First-principles data

Q: What does PET-OMAD-S (machine-learned potential) give for Sc2InAlN4 (P2/m, no. 10) (+3.6% [100] uniaxial strain, lateral dimensions fixed)?
A: The energy relative to the unstrained structure is 15.08 meV per atom and the uniaxial tensile stress (negative in compression) is 11.94 GPa.

Task: estimate the MACE-MPA-0 (machine-learned potential) result for cobalt monoboride (CoB) (Pnma, no. 62) (+1.6% equibiaxial strain in (001)).
Answer: energy relative to the unstrained structure 5.726 meV per atom and direction-averaged in-plane stress σ_ip (positive for tension) 7.253 GPa

Q: What does TM give for B3As2Sb (Imm2) (+3% uniaxial strain along [010])?
A: The energy relative to the unstrained structure is 10.53 meV per atom and the uniaxial tensile stress (negative in compression) is 7.450 GPa.

Task: estimate the PBEsol result for Mg2SeTe (P3m1) (-1.5% biaxial strain in the (0001) plane, other dimensions held).
Answer: energy relative to the unstrained structure 4.061 meV per atom and direction-averaged in-plane stress σ_ip (positive for tension) -1.491 GPa